We ran hybrid DFT (HSE06) on the intermetallic Nb5Mo4 (101) surface (space group I4/mmm, no. 139) (12.1 Å slab) and found that its WF is 3.72 eV. When Sb_Ge (site 1 of 4) in nickel platinum germanide (Ni6PtGe4) (space group P3m1, no. 156) (1 out of 12) is calculated with DFT (r2SCAN), the substitution energy is -0.23 eV. We ran EAM (force field) on intermetallic Ag5Cu2 (space group I4/mmm, no. 139) and found that its minimum optical phonon frequency ω_min at the Γ point (imaginary modes negative) is 54.15 1/cm. When neutral Lu_Ra in radium lutetium molybdenum oxide (Ra2LuMoO6) (space group Fm-3m, no. 225) (relative to the pure elements, supercell of 40 atoms) is calculated with hybrid DFT (HSE06) (remark: doubtful: it includes the strain energy of another functional's geometry), the E_f is 2.04 eV. When Pb_In (site 2 of 3) in In3Al3P5As (space group P1, no. 1) (1 out of 6) is calculated with TM (remark: doubtful: it includes the strain energy of another functional's geometry), the substitution energy is 1.55 eV. When the Cd3ZnS2Se2 (010) surface (space group Amm2, no. 38) (5.3 Å slab) is calculated with DFT (r2SCAN), the calculated energy gap is 1.44 eV. When Sb_Mo in titanium molybdenum aluminum nitride (TiMoAlN) (space group P6_3mc, no. 186) (1 out of 8) is calculated with DFT (r2SCAN), the DOS near EF (about ±0.4 eV) is 0.596 states/eV per atom. We ran DFT (r2SCAN) on intermetallic MgTiCu4In2 (space group P4/mmm, no. 123) and found that its DOS near EF (about ±0.4 eV) is 0.336 states/eV per atom.